{"formula": "TlCrF3", "sg": "P4/mbm", "xc": "r²SCAN+U shifted to the HSE06 gap", "computed offset of the absorption onset above the band gap [eV]": 0.22, "lowest photon energy with direct absorption coefficient α_dir ≥ 10 μm⁻¹ [eV]": 3.17, "optical absorption coefficient for vertical transitions at a wavelength of 589 nm [per μm]": 0.00, "photovoltaic efficiency limit of a 0.5 μm film from direct optical transitions [%]": 8.8}